Simulation summary

1. indium(III) arsenide (F-43m, #216), in hydrostatic tension: DFT-r2SCAN smallest indium–arsenic separation at maximum stress between atoms that were neighbours at zero strain 3.02 Å, largest separation of initially neighbouring indium and arsenic atoms at the highest stress reached 3.02 Å